Calculations on the (100) surface of Zr2AgAl2 (P4/mbm) (16.6 Å film) with rev-vdW-DF2 yield a theoretical electronic band gap of 0.00 eV.